indium selenide (InSe) (I4/mmm, #139), start: HSE06 / G0W0@HSE06 / minimum direct G0W0 band gap (HSE06 starting point): 1.48 eV / minimum direct gap minus fundamental gap (G0W0 on HSE06): 1.24 eV [observed: InSe (rhombohedral, R3m): smallest direct gap 1.35 eV]
Tl24CaHg7Br40 (I-4m2) / HSEsol / calculated bandgap energy: 2.65 eV
Ca2Ir2Zn intermetallic (Immm, #71), (001) surface / PBEsol / workfunction: 1.95 eV
holmium magnesium telluride (Ho2MgTe4) (Fd-3m, #227) / r2SCAN+rVV10 (remark: 4f moments left out) / net spin moment: 0.00 μB per atom
copper sulfide (Cu5S4) (P6_3/mmc, #194), (0001) surface / r²SCAN / surface energy per unit area: 0.18 J/m²
BaSiO3 (R-3m) / HSE06 / calculated bandgap energy: 5.32 eV
lead tin telluride (Pb3SnTe4) (R-3m, #166), neutral point defect V_Te, Te-rich conditions / r2SCAN+rVV10 / E_form: 2.47 eV
yttrium aluminum rhodium oxide (Y16Al15RhO48) (P-1, #2) / r2SCAN0 / net spin moment: 0.00 μB per atom
MgPd2In3 intermetallic (Fd-3m, #227), (100) surface / r²SCAN / surface energy per unit area: 0.72 J/m²
ordered CuGa0.5Al0.5Se2 (I-4, #82) / HSE06+D3 / atomic volume: 21.1 Å3/atom
Ba3C5F2La2O15 (C2/m, #12) / r²SCAN / hole polaron level depth (ε_pol − E_VBM): 2.06 eV / energy gain upon hole self-trapping: 0.845 eV
mercury indium oxide (HgIn2O4) (Fd-3m, #227) / the study of doping limits (r2SCAN, against HSE06's band edges) / upper limit of the Fermi level under n-type doping, measured down from the CBM: -1.50 eV / lowest Fermi level attainable by p-type doping, referenced to the VBM: 1.93 eV
AsFeNTh (P4/nmm, #129) / HSE06 / calculated smallest direct band-gap energy E_g,dir: 1.02 eV
MnPt2Al4 intermetallic (R-3m, #166) / r2SCAN+rVV10 / atomic volume: 15.3 Å3/atom
BGa31O48 (R3, #146) / B3LYP / calculated fundamental gap including spin–orbit effects: 4.42 eV / theoretical density: 6.18 g cm⁻³ / decomposition energy (negative if stable): 78 meV atom⁻¹
okayamalite (B2Ca2O7Si) / r²SCAN / theoretical density: 3.31 g cm⁻³ / decomposition energy (negative if stable): -1 meV atom⁻¹ / E_coh: 6.50 eV/atom